DFT results

We ran r2SCAN with HSE06 band edges on an arsenic interstitial defect (As_i) in zinc-blende gallium phosphide [No. 216] (remark: a lower state may be missing; the guest may have taken a host atom's site) and found that its mean phonon energy (hole capture at charge -1) is 30 meV.